We ran HSE on rhombohedral SnCr2C [R3m] and found that its bulk modulus is 102 GPa.

When orthorhombic W5NbMo2 [Cmmm] is calculated with PET-MAD-S 1.6 (machine-learned potential), the bulk modulus is 206 GPa.

We ran PET-OMat-S (machine-learned potential) on tetragonal Cu2CeP2 [I4/mmm] and found that its bulk modulus is 100 GPa.

When hexagonal In5NiY3 [P-62m] is calculated with HSE, the bulk modulus is 74 GPa.